{"formula": "C54 TiSi2", "sg": "Fddd, No. 70", "case": "N at an interstitial site, in the lowest form on its migration path", "xc": "RPBE", "remark": "a rival form or path lies close; not checked against measurements", "V_rel [Å3]": 8.8}
{"formula": "amorphous indium gallium zinc oxide with an atomic ratio of In:Ga:Zn = 2:2:1", "case": "O atom (bonded to 4 In; 2.95 Å from the defect) at interstitial H (charge +1; as a hydroxyl; nearest metals In at 2.4 Å, In at 2.6 Å, Ga at 2.7 Å, In at 3.1 Å and In at 3.3 Å)", "xc": "LAK on r2SCAN geometries", "remark": "such values missed their lab check; a learned potential made the glass; includes a lasting rearrangement of the glass", "¹⁷O QCC (C_Q) [MHz]": -1.91}
{"formula": "amorphous indium gallium zinc oxide with an atomic ratio of In:Ga:Zn = 1:1:2", "case": "Zn atom (bonded to 4 O; 3.42 Å from the defect) at an O vacancy (charge +2; the missing O was bonded to 2 In and 2 Zn; nearest metals Zn at 2.1 Å, In at 2.1 Å, In at 2.5 Å, Zn at 2.7 Å and Zn at 3.3 Å)", "xc": "DFT (r2SCAN)", "remark": "such values missed their lab check; a learned potential made the glass", "zinc-67 quadrupolar coupling C_Q [MHz]": 28.2, "asymmetry parameter of the nuclear quadrupole interaction": 0.70}
{"formula": "4H-SiC", "case": "substitutional P on the Si site neighboring O at an interstitial site, 4H polytype, charge 0, spin 1/2, on the hexagonal site of Si, about Cs symmetry, nucleus: Si with 4 C at 1.88 to 1.90 Å, 2.71 Å from the atom with the most spin, mean of 2 alike", "xc": "PBEsol on HSE06 geometries", "remark": "this charge is never the stable one", "net spin within the atom's Voronoi cell [electrons]": 0.041}
{"formula": "BH3 adsorbed on the clean, buckled-dimer Si(100)-p(2×2) surface", "case": "coverage 0.85 per nm², intact", "xc": "RPBE-D3//r2SCAN+rVV10", "remark": "the same calculation in r2SCAN+rVV10 missed its lab check; partly dissociated, with a bond stretched by over 18%; counts from the monomer, though the vapour can be largely dimers", "E_ad (negative values indicate attraction to the surface) [eV]": -1.83}
{"formula": "amorphous indium gallium zinc oxide with an atomic ratio of In:Ga:Zn = 1:3:2", "case": "O atom (bonded to 3 Ga at 1.86 to 1.99 Å), defect-free, quenched sample 3", "xc": "LAK on r2SCAN geometries", "remark": "such values missed their lab check; a learned potential made the glass", "¹⁷O QCC (C_Q) [MHz]": 4.50}
{"formula": "cyclo-[CH(SiCl)CHCHCHCH] on Si-terminated CoSi2(111)", "xc": "r2SCAN+rVV10//rev-vdW-DF2", "remark": "the same calculation in rev-vdW-DF2 missed its lab check", "reaction energy of formation from gaseous HCl, SiH4, CH4 and H2 [eV]": 4.43}
{"formula": "the gas-phase ion-pair formation e⁻ + MoMeCl → MoMe⁺ + Cl⁻ + e⁻", "xc": "B2GP-PLYP-D3(BJ)//ωB97X-D3(BJ)", "remark": "not checked against measurements", "0 K thermochemical threshold energy [eV]": 7.80}
{"formula": "gas-phase reaction IrHF4 → IrF3 + HF", "xc": "CCSD(T)//PBE0-D3(BJ)", "remark": "not checked against measurements; spin-orbit coupling is treated only roughly; a ground state's spin is unsure", "one-step enthalpy of the transition state relative to the reactants at 298 K [kJ/mol]": 62.0}
{"formula": "atomic oxygen adsorbate layer on the Sc/Si-terminated ScSi(010) slab (bulk cell with c < a < b)", "case": "1.16 nm² cell", "xc": "harmonic free energies on r2SCAN+rVV10//rev-vdW-DF2", "remark": "not checked against measurements; rough, and ignores reactions; a lower bound, as no denser layer was counted", "equilibrium coverage at 200 °C and 10 Pa O2 [per nm²]": 16.3, "equilibrium coverage at 300 °C and 10 Pa O2 [per nm²]": 16.3, "equilibrium coverage at 400 °C and 10 Pa O2 [per nm²]": 16.3}
{"formula": "(CH3)2NNH2 adsorbed on Ru(0001) precovered with 1.3 dmbd per nm²", "case": "1.59 nm² cell, dmbd: 2,3-dimethylbutadiene", "xc": "optB88-vdW//rev-vdW-DF2", "remark": "the same calculation in rev-vdW-DF2 missed its lab check on clean surfaces", "adsorption energy, with more negative values meaning stronger binding [eV]": -1.50}
{"formula": "GaEt3 adsorbed on bare α-quartz SiO2(0001), closed by siloxane bridges", "case": "coverage 0.70 per nm², intact", "xc": "rev-vdW-DF2//r2SCAN+rVV10", "remark": "not checked against measurements", "E_ad (negative values indicate attraction to the surface) [eV]": -0.56}
{"formula": "SiO2/Si0.75Ge0.25(001) strained to Si", "case": "Si atom (bonded to 3 O at 1.64 to 1.66 Å and 1 Si at 2.51 Å; 1.3 Å from the defect's centre; 3.7 Å into the amorphous SiO2 from the interface) at an O vacancy (charge 0; 4.5 Å into the amorphous SiO2 from the interface) in a stack", "xc": "hybrid DFT (HSE06)", "remark": "one small model of the interface; the alloy is an ordered stand-in", "IAO atomic charge of silicon in the electronic ground state [e]": 1.40}
{"formula": "the gas-phase ion-pair formation e⁻ + PS2 → PS⁺ + S⁻ + e⁻", "xc": "CCSD(T)//ωB97X-D3(BJ)", "remark": "not checked against measurements", "0 K thermochemical threshold energy [eV]": 8.94}
{"formula": "Al4Ca", "sg": "I4/mmm, No. 139", "case": "vacant Ca site", "xc": "PBEsol + transition-state theory with r2SCAN vibrations", "remark": "the same calculation in r2SCAN missed its lab check on diffusion in compounds; a lower path may exist", "log10 of the basal-plane defect diffusion coefficient in cm²/s at 300 °C": -24.7}
{"formula": "Ce in place of Al at the 180° domain wall on (10-10) in wurtzite AlN", "case": "the zigzag inversion boundary IDB*, charge +1, one defect per 93 Å² of wall", "xc": "r2SCAN+rVV10", "distance from Ce to its nearest bonded neighbour at the lowest-energy domain-wall site [Å]": 2.14, "AIM charge of Ce (Bader partitioning) at its optimal site at the domain wall [e]": 2.03, "shortest bond length of Ce in the energetically favored domain [Å]": 2.15, "Q_B(Ce), lower-energy domain [e]": 2.02}
{"formula": "β-Si3N4", "case": "substitutional Mg on the Si site neighboring H at an interstitial site, charge 0, spin 1/2, about Cs symmetry, nucleus: Si with 4 N at 1.74 Å, 3.3 Å from the atom with the most spin, mean of 2 alike", "xc": "r2SCAN on HSE06 geometries", "remark": "the isotropic part lacks core polarization", "²⁹Si isotropic hf coupling (A_xx + A_yy + A_zz)/3 [MHz]": 4.53, "axial component b of the ²⁹Si hyperfine tensor (A∥ = a + 2b) [MHz]": -0.47}
{"formula": "antipolar orthorhombic (Pbca) ZrO2", "case": "clamped to the polar phase's (001) plane at 0% biaxial strain, in its own lowest orientation", "xc": "r2SCAN+rVV10", "effective coordination number around Zr": 6.8, "average bond distance of Zr to its bonded neighbors [Å]": 2.149, "effective coordination number around O": 3.5, "average bond distance of O to its bonded neighbors [Å]": 2.147}
{"formula": "the C40 NbSi2(0001) / 7 atomic planes of N-terminated rock-salt TiN(111) / C40 NbSi2(0001) junction", "case": "listed from the bottom up, matched at 3:7:3 surface cells, strained by up to 3.3%, each crystal's close-packed rows turned from the last one's by 17° then 17°", "xc": "DFT-PBEsol", "remark": "the same calculation in r2SCAN missed its lab check; an idealized interface", "interfacial work of adhesion, TiN to upper NbSi2 [J/m²]": 3.29}
{"formula": "rutile TiO2 with 2 Ti replaced by Y and 1 oxygen vacancy in a supercell of 12 formula units", "case": "lowest arrangement found, stress-free, space group Pm", "xc": "DFT-PBEsol", "remark": "not checked against measurements; the rutile cell can't hold a distortion that may lower it; its symmetry isn't settled; a negative frequency is imaginary", "minimum Γ-point optical phonon wavenumber (35-atom cell, without LO/TO splitting) [cm^-1]": -14, "highest optical phonon frequency at q = 0 (35-atom cell, no non-analytical correction) [cm^-1]": 834}
{"formula": "Mg5Tl2", "sg": "Ibam, No. 72", "case": "r2SCAN structure, axes c < a < b", "xc": "DFT (r2SCAN)", "G/A (ballistic) across (111) [×10¹⁵ S/m²]": 0.458}
{"formula": "InGaZnO4", "sg": "P2/m, No. 10", "case": "vacant Zn site neighboring H at an interstitial site, Ga and Zn ordered in rows, charge 0, spin 1/2, about C1 symmetry, nucleus: O with 1 Ga at 1.89 Å and 1 Zn at 2.00 Å, with the most spin", "xc": "DD-PBE0 on HSE06 geometries", "remark": "this charge is never the stable one", "a_iso(¹⁷O) [MHz]": -46.9, "b(¹⁷O) in A∥ = a + 2b [MHz]": -129, "¹⁷O quadrupole coupling constant [MHz]": -14.4, "net spin within the atom's Voronoi cell [electrons]": 0.871}
{"formula": "SiHBr3* → SiHBr2* + Br* on Mo(321)", "xc": "r2SCAN+rVV10//rev-vdW-DF2", "remark": "the same calculation in rev-vdW-DF2 missed its lab check; it probably has a faster way to split; no saddle, as the path falls straight to the products; a reactant or product has no intact minimum; further bonds break past the saddle", "E_a,app along the proposed path (gas-phase reactant as reference) [eV]": -3.15}
{"formula": "otherwise H-covered Ge(001)-2×1", "case": "reaction AsH2C(CH3)3(g) → AsHC(CH3)3* + H* (dissociative adsorption) at the two atoms of one dimer (bare Ge and bare Ge), 2.56 nm² cell", "xc": "HSE06-D3(BJ)//r2SCAN+rVV10 with a ωB97M-V cluster correction", "remark": "not checked against measurements", "E_ads of the unreacted molecule (negative = bound) [eV]": -1.29, "energy of the product relative to the separated reactants [eV]": -2.20}
{"formula": "InP (001) (2x4 mixed-dimer reconstruction, otherwise clean)", "case": "reaction H2(g) + CH3* → H* + CH4(g) (exchange with a surface group; the molecule's H atom bonds to the surface group's C atom, and the rest of the molecule stays on the surface) at a surface In atom, a neighbouring P bears H, 2.77 nm² cell", "xc": "ωB97M-V//r2SCAN+rVV10", "remark": "not checked against measurements", "E_ads of the unreacted molecule (negative = bound) [eV]": -0.07, "energy change on going from the separated reactants to the separated products [eV]": -0.49, "product-complex energy relative to the separated reactants (products adsorbed, not yet desorbed) [eV]": -0.63, "E_des of the gaseous product [eV]": 0.14}
{"formula": "a-HfO2 (6.7 OH/nm²)", "case": "reaction Hacac → acac* + H* (by O-H scission; Hacac = acetylacetone (enol)), 1.19 nm² cell, gas at 10 Pa", "xc": "transition-state theory on rev-vdW-DF2//r2SCAN+rVV10", "remark": "this method missed its lab check on sticking probabilities; one patch of a glass that a learned potential made; with estimated vibrations", "lg(k/s⁻¹) for the reaction starting from the adsorbed state, 250 °C": 10.7}
{"formula": "amorphous Ga-Zn oxide (Ga:Zn = 1:2)", "case": "Ga atom (bonded to 4 O; 3.69 Å from the defect) at interstitial H (charge +1; as a hydroxyl; nearest metals Ga at 2.4 Å, Zn at 2.5 Å, Zn at 2.6 Å, Ga at 2.8 Å and Zn at 3.1 Å)", "xc": "LAK on r2SCAN geometries", "remark": "such values missed their lab check; a learned potential made the glass", "⁷¹Ga NMR quadrupolar coupling parameter C_Q [MHz]": 17.8}
{"formula": "amorphous indium gallium zinc oxide with an atomic ratio of In:Ga:Zn = 3:1:1", "case": "Zn atom (bonded to 4 O at 1.92 to 2.00 Å), defect-free, quenched sample 2", "xc": "LAK on r2SCAN geometries", "remark": "such values missed their lab check; a learned potential made the glass", "zinc-67 quadrupolar coupling C_Q [MHz]": -15.7}
{"formula": "the reaction AlH(CH3)2* + RuF5* → AlH(CH3)2F* + RuF4* on Al-terminated RuAl(100)", "xc": "harmonic transition-state theory on rev-vdW-DF2", "remark": "this method missed its lab check on barriers", "log10 of the forward reaction rate per site in s⁻¹ at unit coverages and 200 °C": 7.7, "log10 of the forward reaction rate per site in s⁻¹ at unit coverages and 300 °C": 8.7, "log10 of the forward reaction rate per site in s⁻¹ at unit coverages and 400 °C": 9.5, "log₁₀(k_−1/s⁻¹), reverse step, per site with θ = 1 for each reacting adsorbate, T = 300 °C": -9.7}
{"formula": "(501)[010] symmetric tilt grain boundary in θ-CuAl2", "xc": "DFT (r2SCAN)", "remark": "may include another fault beside the boundary", "closest Al-Al approach [Å]": 2.58, "d_min(Al-Cu) [Å]": 2.40, "closest Cu-Cu approach [Å]": 2.38}
{"formula": "antipolar Pbca ZrO2 with a cation-site Al fraction of 6.25% and O-site vacancy fractions of 1.56% compensating plus 1.56% uncompensated", "case": "stress-free, one quasi-random Zr30Al2O62 cell", "xc": "HSE06 on r2SCAN+rVV10 geometries", "remark": "not checked against measurements", "ΔE vs. Pca2_1 [meV per formula unit]": 23.2}
{"formula": "the reaction Ni(tmeda)Cl2* + SiI3* → Ni(tmeda)Cl* + SiClI3* on Ni/Si-terminated NiSi(111)", "case": "tmeda: tetramethylethylenediamine", "xc": "harmonic transition-state theory on rev-vdW-DF2", "remark": "this method missed its lab check on barriers; the path may rise further; only an estimate, as no saddle converged", "log10 of the forward reaction rate per site in s⁻¹ at unit coverages and 200 °C": 5.2, "log10 of the forward reaction rate per site in s⁻¹ at unit coverages and 300 °C": 6.4, "log10 of the forward reaction rate per site in s⁻¹ at unit coverages and 400 °C": 7.2, "log₁₀(k_−1/s⁻¹), reverse step, per site with θ = 1 for each reacting adsorbate, T = 300 °C": 4.8}